PdTe [P42/m], (120) surface; r²SCAN+rVV10; surface energy: 0.7 J/m2
CePt2Be2N (cerium platinum beryllium nitride) [#139], (001) facet; PBEsol; surface energy: 1.7 J/m2
Zr-Mn-Fe compound ZrMnFe [#38], (011) facet; r²SCAN; surface energy: 2.1 J/m2
Na2ZnSnSe4 (sodium zinc tin selenide) [#82], (100) facet; r²SCAN; surface energy: 0.3 J/m2
AgTa2F12 (silver tantalum fluoride) [#2], (100) facet; r²SCAN+D4; surface energy: 0.2 J/m2
orthorhombic bismuth calcium niobate, (110) facet; r²SCAN; surface energy: 0.9 J/m2
NbWO5 [P-1], (1-11) surface; r²SCAN+U; surface energy: 1.2 J/m2
SmPdSn [Pnma], (101) surface; r²SCAN; surface energy: 1.0 J/m2
KBi5Nb4O18 [Cm], (151) surface; r²SCAN; surface energy: 0.8 J/m2
Hf5ZrC5 [Cm], (131) surface; r²SCAN; surface energy: 2.0 J/m2
MnIr2 [Cmcm], (010) surface; r²SCAN; surface energy: 2.3 J/m2
Rb2AgNbSe4 (rubidium silver niobium selenide) [#70], (001) facet; r²SCAN+rVV10; surface energy: 0.2 J/m2
ZrCuSn [Pnma], (210) surface; r²SCAN+rVV10; surface energy: 1.7 J/m2
Ni2NbSn [Fm-3m], (110) surface, no spin; r²SCAN; surface energy: 1.4 J/m2
Lu12NbSb3O28 [#12], (40-1) facet; r²SCAN; surface energy: 1.2 J/m2
RbYTe2 (rubidium yttrium telluride) [#194], (10-11) facet; r²SCAN+rVV10; surface energy: 0.5 J/m2
Heusler Pd2HfAl [#225], (211) facet; r²SCAN (remark: perhaps lowered by a distortion); surface energy: 1.8 J/m2
MnCo2Ga3 [P4/mmm], (103) surface; r²SCAN; surface energy: 1.4 J/m2
Ti6ON2 [#58], (013) facet; r²SCAN; surface energy: 2.6 J/m2
Y2CdGe2 [P4/mbm], (211) surface; r²SCAN; surface energy: 1.1 J/m2
Ag16Al15BTe8Se24 [#1], (11-2) facet; r²SCAN; surface energy: 0.4 J/m2
Mg-Au-Zn compound Mg3Au2Zn [#164], (0001) facet; r²SCAN; surface energy: 0.9 J/m2
TiOsGe (titanium osmium germanide) [#46], (101) facet; r²SCAN; surface energy: 1.9 J/m2
Ba2PbO3 (barium lead oxide) [#14], (11-1) facet; r²SCAN; surface energy: 0.4 J/m2
SrMg2O3 [Immm], (010) surface; r²SCAN; surface energy: 1.1 J/m2
Ti2InN (titanium indium nitride) [#194], (0001) facet; PBEsol; surface energy: 2.0 J/m2
ScTi4N6 (scandium titanium nitride) [#63], (132) facet; r²SCAN; surface energy: 1.8 J/m2
GeO (germanous oxide) [#19], (101) facet; r²SCAN; surface energy: 0.4 J/m2
Ti3W2O12 (titanium tungsten oxide) [#60], (100) facet; r²SCAN; surface energy: 0.7 J/m2
Ca3Pd2Al9 [Immm], (010) surface; r²SCAN+rVV10; surface energy: 1.2 J/m2
SrMg8Hg7Zn16S32 [#111], (101) facet; r²SCAN; surface energy: 0.5 J/m2
Mg17Zn9RuO27 (magnesium zinc ruthenium oxide) [#160], (02-21) facet; r²SCAN (remark: may be polar); surface energy: 2.1 J/m2